{"compound": "Zr2SeTe3", "system": "Nb dopant on a Zr site (Nb_Zr) (next to 6 Te) in a sheet, 1 in 12", "method": "DFT-r2SCAN", "work function [eV]": 4.9}
{"compound": "La3FeAu", "space_group": "C2/m", "system": "(010) surface, 5.7 Å film", "method": "DFT-PBEsol", "DOS near EF (about ±0.2 eV) [states/eV per atom]": 0.957, "largest atomic spin magnetic moment [μ_B]": 0.000}
{"compound": "Ag2MnSnS4", "space_group": "I-4, no. 82", "system": "Ge dopant on a Sn site (Ge_Sn), 1 in 4", "method": "revPBE0", "computed largest eigenvalue gap in the neighborhood of the Fermi level [eV]": 2.749, "computed E_gap (HOMO-LUMO) [eV]": 2.749, "net magnetic moment of the simulation cell (spin only) [μ_B]": 0.000, "largest atomic spin magnetic moment [μ_B]": 4.496, "observed": "undoped Ag2MnSnS4 (monoclinic): band gap = 2.0 eV"}
{"compound": "Mg2MnCl6", "system": "neutral vacancy on the Cl sublattice (V_Cl) (next to 1 Mg and 2 Mn) in a sheet, 27-atom cell", "method": "vdW-DF", "remark": "doubtful", "VBM depth below vacuum [eV]": 4.8}
{"compound": "MoPd2Ge3", "space_group": "Pmc2_1, no. 26", "method": "PET-OMat-S (machine-learned potential)", "GH [GPa]": 62.91, "modulus of elasticity (Hill average) [GPa]": 164.5, "Poisson's ratio (Hill)": 0.308, "polycrystalline P-wave velocity [km/s]": 5.013, "speed of sound (shear waves, polycrystal) [km/s]": 2.642, "elastic-constant Debye temperature TD [K]": 347.8}
{"compound": "Ba2Au6Ge3", "space_group": "P-62m, no. 189", "system": "(10-10) face, 20.5 Å film", "method": "r2SCAN+SOC", "work function [eV]": 3.2}
{"compound": "Ba5Cr5O14", "space_group": "P-3m1", "method": "r2SCAN+rVV10", "remark": "not the ground state", "formation energy per atom [eV/atom]": -2.8}
{"compound": "Heusler TiCo2Al", "space_group": "Fm-3m", "system": "Hg substituting for Al, 1 in 8", "method": "DFT-r2SCAN", "DOS near EF (about ±0.4 eV) [states/eV per atom]": 0.431, "spin polarisation near the Fermi level [%]": 55.04, "net magnetic moment of the simulation cell (spin only) [μ_B]": 7.061, "largest atomic spin magnetic moment [μ_B]": 0.829}